At the r²SCAN level, monoclinic Ir<sub>2</sub>La<sub>5</sub>O<sub>12</sub> in C2/m shows an asymptotic Curie temperature of 19 K and a max. magnon speed of 32 km/s.

At the r²SCAN level, Pd14AuSn in Amm2 shows a V<sub>zz</sub> at the Au nucleus of 12.0 ×10²¹ V/m², a gold electric field gradient (EFG) asymmetry parameter of 0.29, an unsigned quadrupole coupling constant (QCC) of Au of 159 MHz and a highest NQR transition frequency for Au of 80.4 MHz.

According to r2SCAN+rVV10, a neutral missing Ge atom in rhombohedral GeSnTe<sub>2</sub> in R3m (Ge-rich) (remark: ends as Sn on Ge's site, 4.6 Å from a vacancy of Sn) has a ΔE<sub>f</sub> of -0.40 eV.

According to r2SCAN+rVV10, 197Au Mössbauer spectroscopy of triclinic AuF<sub>6</sub>Ir in P-1 has an Au quadrupole splitting of -2.00 mm/s, a V<sub>zz</sub> at the Au nucleus of -18.4 ×10²¹ V/m² and a gold electric field gradient (EFG) asymmetry parameter of 0.38.

According to r2SCAN with HSE06 band edges, a substitutional Fe impurity at the Ca site in cubic Ca<sub>3</sub>O<sub>4</sub>Sr in Pm-3m has a number of unpaired electrons (q = +3) of 3.

At the r2SCAN+U level, rhombohedral CaFeO<sub>12</sub>P<sub>3</sub>Ti in R3c (at 300 K) shows a lattice thermal conductivity along the a axis within a single 100 nm grain of 2.0 W m⁻¹ K⁻¹, a lattice thermal conductivity along the b axis within a single 100 nm grain of 2.0 W m⁻¹ K⁻¹ and a lattice contribution to the thermal conductivity along c within one grain of size 100 nm of 1.7 W m⁻¹ K⁻¹.

At the r2SCAN shifted to the HSE06 gap level, monoclinic Ag<sub>2</sub>Ba<sub>2</sub>CuF<sub>14</sub>Zn in C2/c shows an ideal solar cell efficiency for a 0.5 μm thick absorber with direct absorption only of 10.5 %.

At the r2SCAN with HSE06 band edges level, a substitutional N impurity at the O site in hexagonal BaO<sub>9</sub>Si<sub>4</sub> in P-6c2 (site 6k at 0.4 0.26 0.25) shows a (0/+) CTL above the VBM of 0.40 eV.